gas-phase electron-impact dissociative ionization XeF + e⁻ → F⁺ + Xe + 2e⁻ by CCSD(T)//ωB97X-D3(BJ) (remark: not checked against measurements) -> thermochemical threshold at 0 K 17.44 eV
electron-attachment-induced cleavage of vapor-phase AsCl2(NCO) into neutral AsCl(NCO) and the atomic chlorine anion by ωB97M-V//ωB97X-D3(BJ) (remark: not checked against measurements) -> thermochemical threshold at 0 K -0.41 eV